Calculated properties

Crystal  Case  Method  Remark  Result
gas-phase conversion of NbCl₅ to Nb(OOH)Cl₄ via protonolysis by H₂O₂ with release of HCl  -  r2SCAN-D4//ωB97X-D3(BJ)  the same calculation in ωB97M-V missed its lab check on transition metals' reaction enthalpies  ΔrH(298 K) -33.3 kJ/mol
gas-phase reaction POF3 → PF3 + O  -  rev-vdW-DF2//PBE0-D3(BJ)  not checked against measurements  ΔrH(298 K) 553.6 kJ/mol
the gas-phase reaction MoOF4 + HOSiH2OSiH2OH → Mo(OSiH2OSiH2OH)(OH)F4  second reactant: a molecular model of a pair of neighbouring silanols; surface modeled: silica  r2SCAN-D4//ωB97X-D3(BJ)  not checked against measurements  ΔrH(298 K) -27.5 kJ/mol
the gas-phase reaction Al(CH3)2Cl → Al(CH3)2 + Cl  -  r2SCAN+rVV10//PBE0-D3(BJ)  not checked against measurements  ΔrH(298 K) 506.0 kJ/mol
gas-phase reaction BH3 → BH2 + H  -  RPBE//PBE0-D3(BJ)  not checked against measurements  ΔrH(298 K) 414.7 kJ/mol
homogeneous gas reaction in which Ni(CH₂CHCH₂)₂ and Zn(C₂H₅)₂ swap ligands to yield Ni(CH₂CHCH₂)(C₂H₅) and Zn(CH₂CHCH₂)(C₂H₅)  -  PW6B95-D3(BJ)//ωB97X-D3(BJ)  not checked against measurements  ΔrH(298 K) 90.2 kJ/mol
gas-phase conversion of SiCl₄ to SiCl₃OOH via protonolysis by H₂O₂ with release of HCl  -  CCSD(T)//ωB97X-D3(BJ)  -  ΔrH(298 K) -9.4 kJ/mol
the gas-phase reaction Sc(MeCp)3 → Sc(cyclo[C(CH2)CHCHCHCH])(MeCp) + cyclo[C(CH3)CHCH2CHCH]  -  RPBE//PBE0-D3(BJ)  not checked against measurements  ΔrH(298 K) 111.1 kJ/mol
gas-phase reaction SiMe3(NMe2) + NH3 → SiMe2(NH2)(NMe2) + CH4  -  r2SCAN-D4//PBE0-D3(BJ)  -  ΔH_rxn at 298 K -67.2 kJ/mol
gas-phase reaction TiCp(NMe2)3 + SiH4 → TiCpH(NMe2)2 + SiH3(NMe2)  -  r2SCAN-D4//PBE0-D3(BJ)  not checked against measurements  ΔH_rxn at 298 K 41.7 kJ/mol
gas-phase reaction SiHBr3 → SiBr2 + HBr  -  CCSD(T)//PBE0-D3(BJ)  not checked against measurements  ΔrH(298 K) 216.7 kJ/mol
gas-phase reaction SiH2I2 + NH3 → SiH2I(NH2) + HI  -  PBE0-D3(BJ)  -  ΔH_rxn at 298 K 21.9 kJ/mol; reaction entropy at a temperature of 298 K and a pressure of 1 bar 3 J/(mol K)
gas-phase reaction Se(NHtBu)2 → Se(NH2)(NHtBu) + Me2C=CH2  -  CCSD(T)//PBE0-D3(BJ)  not checked against measurements  ΔH_rxn at 298 K 74.3 kJ/mol
gas-phase reaction CH3C(O)CHCO → OCCHCO + CH3  -  CCSD(T)//PBE0-D3(BJ)  not checked against measurements  ΔrH(298 K) 351.8 kJ/mol
gas-phase reaction TiMe4 + H2S → TiMe3(SH) + CH4  -  r2SCAN-D4//PBE0-D3(BJ)  not checked against measurements  ΔH_rxn at 298 K -139.7 kJ/mol
gas-phase reaction MoOF4 + cyclo[OSiH2OSiH2] → MoO(OSiH2OSiH2F)F3  second reactant: a molecular model of a siloxane ring of two Si; surface modeled: silica  CCSD(T)//ωB97X-D3(BJ)  not checked against measurements; the new group bends back onto the metal, which a surface may not allow  ΔrH(298 K) -194.3 kJ/mol